Simulation summary

Task: estimate the DFT-PBEsol result for Sc4AsTe3 in I4/mmm.
Answer: bulk modulus 73 GPa

Task: estimate the rev-vdW-DF2 result for MnIr2Al4 in No. 166.
Answer: net magnetic moment μ 0.45 Bohr magnetons per atom

Q: What does DFT (r2SCAN) give for a phosphorus atom occupying an oxygen lattice site in Sc3InO in No. 166 (1-in-7 replacement)?
A: The lattice constant a is 6.356 angstrom, the c-axis lattice parameter is 7.784 angstrom, the mean dopant-site bond length (CN = 6) is 2.409 angstrom and the relative change in volume per atom is 4.155 %.

Q: What does MACE-MPA-0 (machine-learned potential) give for Ti4VBi2 in I4/mcm (remark: without LO-TO splitting)?
A: The top zone-centre optical mode is 233 cm⁻¹.

Task: estimate the DFT-PBEsol result for Ga2Se2Te in I41md.
Answer: Voigt–Reuss–Hill shear modulus 16.13 GPa, E_Hill 39.37 GPa, single-crystal elastic constant C11 53.36 GPa, single-crystal elastic constant C12 12.93 GPa, single-crystal elastic constant C13 10.34 GPa and single-crystal elastic constant C33 39.89 GPa

Q: What does rMS-RPBEl give for Ta2Se in No. 129 (remark: doubtful: it includes the strain energy of another functional's geometry)?
A: The heat of formation is -0.39 eV/atom.

Q: What does DFT (LDA) give for the ordered In0.6Ga0.4P (100) surface in No. 119 (4.0 Å thick film) (remark: doubtful: it includes the strain energy of another functional's geometry)?
A: The γ_surf is 0.69 J m⁻².

Task: estimate the HSE12s+SOC result for the WTiO4 (110) surface in No. 26 (3.6 Å thick film) (remark: doubtful: this k-mesh is coarse for a metal).
Answer: EA 4.04 eV

Q: What does HSEsol give for the rhombohedral neodymium oxide fluoride (11-20) surface in No. 166 (3.9 Å thick film)?
A: The net magnetic moment μ is 1.00 Bohr magnetons per atom.

Task: estimate the DFT-PBEsol result for NbWMo2Co12 in No. 44.
Answer: DOS within ~0.4 eV of E_F 0.901 states/eV per atom, spin polarisation of the electronic states near the Fermi level -2.45 % and maximum local spin moment 0.240 μB

Task: estimate the rMS-RPBEl result for the (110) surface of La3AuGa2 in P4/mmm (5.3 Å film).
Answer: DOS within ~0.2 eV of E_F 1.196 states/eV per atom

Task: estimate the DFT (r2SCAN) result for an iodine atom occupying a tellurium lattice site (site 4 of 7) in Cd2Hg4ZnTe7 in No. 8 (1-in-21 replacement).
Answer: lattice constant a 8.031 angstrom, lattice parameter b 4.635 angstrom, c-axis lattice parameter 26.40 angstrom, mean dopant-site bond length (CN = 4) 3.070 angstrom and relative change in volume per atom 1.456 %

Task: estimate the BEEF-vdW result for Nb substituting for Hf in HfRhCuZn in F-43m (1 in 8).
Answer: DOS within ~0.4 eV of E_F 0.670 states/eV per atom

Q: What does AM05 give for Hf substituting for Zr (site 2 of 3) in Zr2S3 in R-3 (1 in 16) (remark: doubtful: it includes the strain energy of another functional's geometry)?
A: The energy of substitution is 0.20 eV.

Q: What does hybrid DFT (HSE06) give for the BaRh2Si2 (010) surface in No. 14 (6.6 Å thick film) (remark: doubtful: it includes the strain energy of another functional's geometry)?
A: The γ_surf is 1.29 J m⁻².

Task: estimate the hybrid DFT (HSE06) result for the Ga2NP (010) surface in No. 8 (3.5 Å thick film).
Answer: EA 2.89 eV

Q: What does DFT-PBEsol give for a neutral H interstitial in CaPtPb2O6 in Cmmm (30-atom cell)?
A: The DOS within ~0.4 eV of E_F is 0.120 states/eV per atom.

Q: What does HISS give for Cd4HgSeTe4 in No. 8?
A: The theoretical bandgap energy is 1.07 eV.

Task: estimate the DFT (LDA) result for hexagonal caesium tetrafluoroaluminate.
Answer: theoretical largest eigenvalue gap in the neighborhood of the Fermi level 6.769 eV and theoretical highest occupied to lowest unoccupied eigenvalue gap 6.769 eV

Q: What does HISS+SOC give for the InGaNAs (110) surface in No. 26 (16.4 Å thick film)?
A: The theoretical direct band gap is 1.341 eV.

Q: What does DFT-PBEsol give for Hf2RuPdBi2 in Fdd2?
A: The theoretical highest occupied to lowest unoccupied eigenvalue gap is 0.135 eV.

Q: What does vdW-DF-cx give for Ni substituting for Si in A15 Mo3Si in Pm-3n (1 in 8)?
A: The DOS within ~0.4 eV of E_F is 0.501 states/eV per atom.

Q: What does PET-OMAD-S (machine-learned potential) give for LuLi2Ag3 in No. 164?
A: The average volume per atom is 17.9 Å³/atom.

Task: estimate the HSEsol result for the MgY5Sc4 (110) surface in No. 123 (9.7 Å thick film).
Answer: theoretical bandgap energy 0.00 eV